Sc2WN4 (Pnma, orthorhombic)
functional: r2SCAN+rVV10
calculated density: 6.04 g/cm³
ΔE vs. competing phases: 16 meV atom⁻¹
E_coh: 6.64 eV atom⁻¹

MnTi2GeO6 (P-31m)
functional: r2SCAN+U
calculated density: 4.24 g/cm³
ΔE vs. competing phases: 345 meV atom⁻¹

LaAsTe (Pnma, orthorhombic)
functional: r2SCAN+rVV10
calculated density: 6.64 g/cm³
ΔE vs. competing phases: -58 meV atom⁻¹
E_coh: 4.79 eV atom⁻¹

Ca2TiF6 (P-3m1)
functional: r2SCAN+U
calculated density: 3.50 g/cm³
ΔE vs. competing phases: 8 meV atom⁻¹

Ni2CuC2 (R-3m, rhombohedral)
functional: r²SCAN
calculated density: 7.12 g/cm³
ΔE vs. competing phases: 144 meV atom⁻¹
E_coh: 5.54 eV atom⁻¹
D(E_F): 0.56 per eV per atom

LiCuBe4 (F-43m, cubic)
functional: r²SCAN
calculated density: 3.23 g/cm³
ΔE vs. competing phases: 9 meV atom⁻¹
E_coh: 3.51 eV atom⁻¹
D(E_F): 0.16 per eV per atom

Mn2WO7 (Cc, monoclinic)
functional: r2SCAN+U+rVV10
calculated density: 6.79 g/cm³
ΔE vs. competing phases: 87 meV atom⁻¹

Ba3Fe3CrW3O18 (P3)
functional: r2SCAN+U
calculated density: 6.49 g/cm³
ΔE vs. competing phases: 169 meV atom⁻¹

TaCo3Ru4 (P-6m2, hexagonal)
functional: r²SCAN
calculated density: 12.05 g/cm³
ΔE vs. competing phases: 170 meV atom⁻¹
E_coh: 5.88 eV atom⁻¹
D(E_F): 0.82 per eV per atom

Mn5C2 (C2/c, monoclinic)
functional: r²SCAN
calculated density: 6.85 g/cm³
ΔE vs. competing phases: 79 meV atom⁻¹
E_coh: 4.48 eV atom⁻¹
D(E_F): 0.37 per eV per atom
experiment: density 7.36 g/cm³ (X-ray)

Sr2VO4F (P-1, triclinic)
functional: r²SCAN
calculated density: 4.18 g/cm³
ΔE vs. competing phases: 40 meV atom⁻¹
E_coh: 5.88 eV atom⁻¹

ordered Rb0.5Li0.5FeO2 (P2_1, monoclinic)
functional: r2SCAN+U
calculated density: 3.88 g/cm³
ΔE vs. competing phases: 39 meV atom⁻¹

SrSc2IrO6 (P63/m)
functional: r²SCAN
calculated density: 5.91 g/cm³
ΔE vs. competing phases: 141 meV atom⁻¹
E_coh: 6.14 eV atom⁻¹

InAlSn (P6_3/mmc, hexagonal)
functional: r²SCAN
calculated density: 5.99 g/cm³
ΔE vs. competing phases: 191 meV atom⁻¹
E_coh: 2.89 eV atom⁻¹
D(E_F): 0.54 per eV per atom

VO (P21212)
functional: r2SCAN+U
calculated density: 5.57 g/cm³
ΔE vs. competing phases: 363 meV atom⁻¹
experiment: VO (Fm-3m): density 5.5 g/cm³

LiCaCuGeSe4 (I-4, tetragonal)
functional: r²SCAN
calculated density: 4.43 g/cm³
ΔE vs. competing phases: 59 meV atom⁻¹
E_coh: 3.67 eV atom⁻¹